Calculated properties

- KSrNbPO6 (F-43m, No. 216), tantalum on the niobium site, site fraction 1/4: GGA-PBEsol substitution energy 0.0 eV
- Ti2TaNbRu4 (P4/mmm, No. 123), hafnium on the tantalum site, site fraction 1/4: PET-OMAD-S (machine-learned potential) substitution energy -0.8 eV
- ScInSi2O7 (C2, No. 5), zinc on the indium site, site fraction 1/4: r²SCAN substitution energy 3.2 eV
- rhombohedral KNbO3, sodium on the potassium site, site fraction 1/7: GGA-PBEsol substitution energy 0.3 eV
- La2Si2O7 (P21/m, No. 11), chlorine on the oxygen site (site 4 of 5), site fraction 1/28: r²SCAN (remark: doubtful) substitution energy 5.7 eV
- W2B (I4/mcm, No. 140), titanium on the tungsten site, 1-in-16 doping, with -2% equibiaxial strain parallel to (001): GGA-PBE substitution energy -1.1 eV
- Heusler LiAg2In (Fm-3m, No. 225), lutetium on the silver site, site fraction 1/16: r2SCAN+D3(BJ) (remark: doubtful: it includes the strain energy of another functional's geometry) substitution energy 0.5 eV
- Ge (P-3m1, No. 164), substitutional gallium, site fraction 1/36: PET-OMat-S (machine-learned potential) substitution energy 0.1 eV
- BaMg2Bi2 (P-3m1, No. 164), potassium on the barium site, site fraction 1/6: PET-OMat-S (machine-learned potential) substitution energy 1.4 eV
- CuO (P42/mmc, No. 131), nitrogen on the oxygen site, site fraction 1/16: SevenNet-l3i5 (machine-learned potential) substitution energy 2.8 eV
- GaSb, germanium on the gallium site, site fraction 1/16: GGA-PBE (remark: doubtful) substitution energy 0.9 eV
- TiSiC2 (P3m1, No. 156), scandium on the titanium site (site 1 of 3), site fraction 1/9: PET-OMat-S (machine-learned potential) substitution energy 1.0 eV
- HfZr5N6 (P2/m, No. 10), carbon on the nitrogen site (site 2 of 4), site fraction 1/12: GGA-PBEsol substitution energy 1.7 eV
- PdAu (R-3m, No. 166), silver on the gold site, -0.5% biaxial strain in the (0001) plane (cubic {111}), 1 in 16 substituted: PET-OMat-S (machine-learned potential) substitution energy 0.0 eV
- Cu4SbAs (P4mm, No. 99), germanium on the arsenic site, site fraction 1/4: GGA-PBE substitution energy 0.1 eV
- KCl, selenium on the chlorine site, site fraction 1/16: GGA-PBEsol substitution energy 3.6 eV